germanium, substitutional vanadium atom, net charge: -1, number of unpaired electrons: 2 by PBEsol (partly with r²SCAN force constants) + T-matrix (remark: not checked against measurements; leaves out scattering by the defect's spin or reorientation; from a small supercell, whose images affect the defect strongly; the host's gap nearly or wholly closes in this functional) => frequency of the lowest phonon-scattering resonance, sharp or broad, determined from scattering phase shifts 1.9 THz
copper in Fm-3m, interstitial H paired with Ni substituting for Cu, 1.55 Å pair in a 108-site cell, 3 host atoms common to both first shells, H–Cu coordination number 3 by r2SCAN (remark: not checked against measurements) => binding energy (positive for attraction) 0.026 eV
α-cristobalite SiO2(101) with 4.9 NH2 per nm², surface N atom (bonded to H and Si, and to Zr of the adsorbate; accepting an H bond from N; level with the adsorbate-free surface's top heavy atom) beside the adsorbed product of the step N-H* + Zr(NMe2)4 → N-Zr(NMe2)3* + HNMe2, coverage 0.61 per nm² by r²SCAN ΔSCF on r²SCAN+rVV10 geometries (remark: its lab check passed, but had no case like this; one of several forms of this termination; the surface is metastable, as it has a lower form; the product may have lower forms) => EB(N 1s) (adsorbate-free surface E_vac = 0, calibrated to one experimental line) 401.19 eV
gallium mononitride, lithium substitutional on gallium adjacent to an interstitial hydrogen atom, charge 0, spin 1/2, about Cs symmetry, nucleus: Ga with 4 N at 1.92 to 1.94 Å, 1.94 Å from the atom with the most spin, mean of 2 alike by HSE06 => ⁶⁹Ga quadrupole coupling constant 13.7 MHz, nuclear quadrupole coupling asymmetry η 0.45, N↑ − N↓ in the atom's Voronoi cell -0.006 electrons, s-orbital spin population in the atom's PAW sphere -0.006 electrons, p contribution to the site's PAW-sphere spin magnetisation -0.011 electrons, d contribution to the site's PAW-sphere spin magnetisation 0.009 electrons
gaseous CH2FCF2, name: 1,1,2-trifluoroethyl radical by binary-encounter-Bethe (BEB) theory on G0W0 levels//ωB97X-D3(BJ) (remark: not checked against measurements) => electron-impact total ionization cross section (TICS) at 70 eV 7.13 Å², electron-impact total ionization cross section (TICS) at 100 eV 7.56 Å², electron-impact total ionization cross section (TICS) at 200 eV 6.82 Å², electron-impact total ionization cross section (TICS) at 500 eV 4.44 Å², electron-impact total ionization cross section (TICS) at 1000 eV 2.81 Å²
the reaction N2H4* → NH2NH* + H* on Mo(110) precovered with 4.5 N(CH3)2 per nm², 1.12 nm² cell by optB88-vdW//rev-vdW-DF2 (remark: the same calculation in rev-vdW-DF2 missed its lab check on clean surfaces' barriers; the layer rearranges into a higher form than its reference, and a lower one may exist) => activation barrier relative to the adsorbed reactant 0.58 eV, reverse reaction barrier with respect to separately adsorbed products 1.85 eV, change in transition-state energy from the clean surface, with both energies relative to the gas 0.85 eV
Si-H cleavage, SiH(GeH3)2-H cluster for SiGe, water assisted by NH3, aqueous, 3 additional explicit H₂O, etchant at 1 mol L⁻¹, associative reaction path by ωB97M-V/SMD//B3LYP-D4 (remark: this method missed its lab check; rough, as its top isn't a saddle) => ΔG‡ component at 25 °C from the electronic energy in vacuum 75.8 kJ/mol, continuum solvation component of the Gibbs free energy barrier at 25 °C -19.1 kJ/mol, zero-point energy contribution to the Gibbs free energy of activation at 25 °C -5.3 kJ/mol, ΔH_therm contribution to ΔG‡(25 °C) -0.1 kJ/mol, entropic component of the activation free energy (−TΔS, 25 °C) 51.5 kJ/mol
the reaction Ni(CH2CHCH2)* → Ni* + CH2CHCH2* on Ni/Si-terminated NiSi(010) (axes b < a < c) by r²SCAN+rVV10//rev-vdW-DF2 (remark: the same calculation in rev-vdW-DF2 missed its lab check; only an estimate, as no saddle converged) => activation barrier relative to the adsorbed reactant 0.86 eV
magnesium monoxide, boron substitutional on magnesium adjacent to an oxygen vacancy, in the q = +3 charge state by r2SCAN (remark: such values missed their lab check) => initial-state O 1s BE shift vs. the perfect crystal (avg. of 2 atoms, 1.7 Å from defect center) 3.05 eV, oxygen 1s initial-state chemical shift in binding energy, referenced to the perfect lattice and averaged over the 2 atoms in the lower-valued of 2 distinct sets lying 2.6 Å from the centre of the defect 0.41 eV, initial-state O 1s core-level shift (CLS, binding-energy scale) from pristine bulk for one atom in the shell 2.6 Å from the defect center, higher in value of the shell's 2 site classes 2.87 eV, O 1s initial-state CLS (binding-energy scale, perfect-crystal reference) of one atom at a distance of 2.8 Å from the defect centre 1.49 eV, O 1s initial-state CLS (binding-energy scale, perfect-crystal reference) of one atom at a distance of 3.2 Å from the defect centre 1.32 eV, O 1s initial-state CLS (binding-energy scale, perfect-crystal reference) of one atom at a distance of 3.9 Å from the defect centre 1.20 eV
interstitial H in amorphous InGaZnO4 (cooled at 270 K/ps), 168-atom sample no. 5, Fermi level at the conduction band minimum, against ½H2 by r2SCAN (remark: a learned potential made the glass; the activation energy is too high, to judge by measurements) => combined formation (lowest) and long-range migration energy, E_f + Eb, in the +1 charge state -0.15 eV
gaseous Hf(NH2), name: amidohafnium by binary-encounter-Bethe (BEB) theory on G0W0 levels//ωB97X-D3(BJ) (remark: not checked against measurements) => electron-impact total ionization cross section (TICS) at 8 eV 1.18 Å², electron-impact total ionization cross section (TICS) at 10 eV 2.62 Å², electron-impact total ionization cross section (TICS) at 12 eV 3.96 Å², electron-impact total ionization cross section (TICS) at 15 eV 5.56 Å², electron-impact total ionization cross section (TICS) at 20 eV 7.48 Å², electron-impact total ionization cross section (TICS) at 30 eV 9.36 Å²
H3O⁺-assisted hydrolytic Si–C bond rupture in aqueous medium (SiF3-CH2CH2SiH3 cluster for SiC or SiCO), 3 additional explicit H₂O, etchant at 1 mol L⁻¹, associative reaction path by B3LYP-D4/C-PCM (remark: this method missed its lab check; probably too high, as the hydronium must stay beside the bond) => ΔG(lower → upper point) at T = 25 °C using the barrier-determining pair from ωB97M-V 188.9 kJ/mol